{"compound": "a-InGaZnO4 (cooling rate 270 K/ps)", "system": "O atom (bonded to 2 In and 2 Zn; 3.70 Å from the defect) at an O vacancy (charge 0; the missing O was bonded to 1 In, 1 Ga and 1 Zn; nearest metals Ga at 1.6 Å, In at 2.4 Å, Zn at 2.5 Å, Zn at 2.8 Å and In at 3.0 Å)", "method": "DFT-r2SCAN", "remark": "not checked against measurements; a learned potential made the glass; it may ionize in a larger cell; with the core hole its sign may differ", "initial-state O 1s binding-energy shift (relative to its element's mean in the defect-free film) [eV]": 0.00, "initial-state O 1s binding-energy shift (relative to the same atom without the defect) [eV]": -0.01}